DFT results

crystal & space group & system & method & remark & smallest-magnitude principal value of the ²⁹Si hyperfine tensor [MHz] & intermediate-magnitude principal value of the ²⁹Si hyperfine tensor [MHz] & largest-magnitude principal value of the ²⁹Si hyperfine tensor [MHz] \\
\hline
α-quartz silicon(IV) oxide & P3$_{2}$21 & C-for-O substitution adjacent to a Cu interstitial (C$_{\mathrm{O}}$–Cu$_{\mathrm{i}}$), charge 0, spin 1/2, about C1 symmetry, nucleus: Si with 3 O at 1.63 to 1.65 Å and 1 C at 1.76 Å, 1.76 Å from the atom with the most spin, mean of 2 alike & HSE06 & the isotropic part lacks core polarization & 31.2 & 39.1 & 40.4 \\
4H-carborundum & - & F-for-C substitution adjacent to a Si vacancy defect (F$_{\mathrm{C}}$–Vac$_{\mathrm{Si}}$), 4H polytype, charge +1, spin 1, on the hexagonal site of Si and the quasi-cubic site of C, about Cs symmetry, nucleus: Si with 4 C at 1.83 to 1.90 Å, 1.83 Å from the atom with the most spin, mean of 2 alike, the lower in isotropic coupling's size of 2 such & HSE06 & the isotropic part lacks core polarization & 9.19 & 10.6 & 11.4 \\
β-trisilicon tetranitride & P6$_{3}$/m & B-for-Si substitution (B$_{\mathrm{Si}}$), charge 0, spin 1/2, about Cs symmetry, nucleus: Si with 4 N at 1.73 to 1.76 Å, 3.25 Å from the atom with the most spin, mean of 2 alike & HSE06 & the isotropic part lacks core polarization & 3.37 & 4.86 & 4.99 \\
diamond cubic elemental silicon & Fd$\bar{3}$m & Se-vacancy complex (Se$_{\mathrm{Si}}$–Vac$_{\mathrm{Si}}$), charge -1, spin 1/2, about Cs symmetry, nucleus: Si with 4 Si at 2.36 Å, 4.05 Å from the atom with the most spin, mean of 2 alike & HSE06 & sensitive to the k-mesh; rough, as it's sensitive to the k-mesh; the isotropic part lacks core polarization & -13.6 & -13.9 & -20.1 \\
zincblende SiGe & F$\bar{4}$3m & H interstitial (H$_{\mathrm{i}}$), an ordered alloy, charge 0, spin 1/2, about C3v symmetry, nucleus: Si with 4 Ge at 2.40 to 2.41 Å and 1 H at 2.54 Å, 5.92 Å from the atom with the most spin, mean of 3 alike & HSE06 & this charge is never the stable one; probably depends on the cell's size; sensitive to the k-mesh; the isotropic part lacks core polarization & 1.82 & 2.04 & -5.52 \\
sinoite (disilicon dinitride oxide) & - & C-for-N substitution adjacent to an O vacancy defect (C$_{\mathrm{N}}$–Vac$_{\mathrm{O}}$), charge +2, spin 1/2, about C1 symmetry, nucleus: Si with 1 O at 1.62 Å, 2 N at 1.72 Å and 1 C at 1.81 Å, 1.81 Å from the atom with the most spin & HSE06 & the isotropic part lacks core polarization & 33.6 & 35.9 & 37.4 \\
HfSiO4 & I41/amd & vacancy of Hf, charge +2, spin 1, about C2 symmetry, nucleus: Si with 4 O at 1.62 to 1.63 Å, 3.38 Å from the atom with the most spin & HSE06 & the state is in doubt; the isotropic part lacks core polarization & 1.08 & 1.91 & 2.01 \\